r2SCAN+U gives Co4AmO8 [C2/m] a sizes of spin moments (with spin-orbit coupling, Am) of 4.65 μB and a net spin moment (with spin-orbit coupling) of 4.86 μB per formula unit.
r2SCAN gives PbCm2Si2S8 [Cc] a sizes of spin moments (with spin-orbit coupling, Cm) of 6.55 μB and a net spin moment (with spin-orbit coupling) of 13.67 μB per formula unit.
r2SCAN+rVV10 predicts that Cl6 Cs2 Pu1 [P-3m1, #164] has a sizes of spin moments (with spin-orbit coupling, Pu) of 3.66 μB and a net spin moment (with spin-orbit coupling) of 3.84 μB per formula unit.
r2SCAN+U+rVV10 predicts that I6 Mn1 Np1 [P-31m, #162] has a sizes of spin moments (with spin-orbit coupling, Mn) of 4.60 μB and a sizes of spin moments (with spin-orbit coupling, Np) of 3.02 μB.
r2SCAN+rVV10 gives Sb1 Sc2 Y1 [Cmcm, #63] a sizes of spin moments (with spin-orbit coupling, Y) of 0.21 μB and a sizes of spin moments (with spin-orbit coupling, Sc) of 0.40 μB.
r2SCAN gives Ce2 Li3 Se6 Th1 [C2/m, #12] a sizes of spin moments (with spin-orbit coupling, Ce) of 1.07 μB.
r2SCAN+rVV10 predicts that Bi5 Fe2 Hf4 [P2/m, #10] has a sizes of spin moments (with spin-orbit coupling, Fe) of 1.50 μB.
r2SCAN+rVV10 predicts that K3 S8 Sc3 U1 [R-3m, #166] has a sizes of spin moments (with spin-orbit coupling, U) of 1.73 μB.
r2SCAN+U+rVV10 predicts that Bi1 Cl6 Mn1 Tl1 [P-31c, #163] has a sizes of spin moments (with spin-orbit coupling, Mn) of 4.50 μB.
r2SCAN gives Ag1 Li1 O4 Pu1 [Imma, #74] a sizes of spin moments (with spin-orbit coupling, Pu) of 1.74 μB.
r2SCAN gives Cr1 K2 Pu1 S4 [P2/m, #10] a sizes of spin moments (with spin-orbit coupling, Cr) of 3.04 μB, a sizes of spin moments (with spin-orbit coupling, Pu) of 4.44 μB and a net spin moment (with spin-orbit coupling) of 7.84 μB per formula unit.
r2SCAN+U gives Ba1 Co1 O6 Os1 [P312, #149] a sizes of spin moments (with spin-orbit coupling, Os) of 0.39 μB.
r2SCAN gives GdYbCd2 [Fm-3m] a sizes of spin moments (with spin-orbit coupling, Gd) of 7.25 μB.
r2SCAN+rVV10 predicts that Na2 Pa1 Sc1 Te4 [P2/m, #10] has a sizes of spin moments (with spin-orbit coupling, Sc) of 0.22 μB and a sizes of spin moments (with spin-orbit coupling, Pa) of 1.20 μB.
r2SCAN predicts that Ce1 Cu1 O1 Te1 [P21/m, #11] has a sizes of spin moments (with spin-orbit coupling, Ce) of 0.92 μB and a net spin moment (with spin-orbit coupling) of 0.99 μB per formula unit.
r2SCAN predicts that Ir1 O6 Sr2 Y1 [Fm-3m, #225] has a sizes of spin moments (with spin-orbit coupling, Ir) of 0.72 μB and a net spin moment (with spin-orbit coupling) of 1.69 μB per formula unit.